Computed values

(Sc, P)-codoped t-HfO2 (P42/nmc) with dopants on 9.38% and 9.38% of cation sites, respectively, fully relaxed, single Hf26Sc3P3O64 SQS by r2SCAN meta-GGA (remark: not checked against measurements; the tetragonal cell is distorted, and is tetragonal only on average; the cell is held, and may deform if free) → one third of the trace of the optical dielectric tensor 4.50
HF attack on a Si(OH)F2-OSiH3 cluster representing SiO2 with Si–O bond rupture in aqueous medium, explicit solvation by 3 further H2O, 1 mol dm⁻³ etchant, by an associative mechanism by DLPNO-CCSD(T)/CBS//B3LYP-D4 plus ωB97M-V/SMD solvation (remark: this method missed its lab check; in ωB97M-V/SMD it lies below a neighboring minimum, so is no barrier from that side) → ΔG of TS2 vs. separated reactants (H transfer, 25 °C) 33.6 kJ mol⁻¹